Simulation summary

compound, symmetry, method, average volume per atom [A^3/atom]
BaZnTh2N4, P-3m1, r2SCAN+rVV10, 18.9